First-principles data

When OH on C6H6-precovered Mo(321) (1.2 C6H6/nm²) (1.67 nm² cell) is calculated with rev-vdW-DF2 (remark: this method missed its lab check on clean surfaces), the E_f (vs. H2O(g), H2(g)) is -1.73 eV.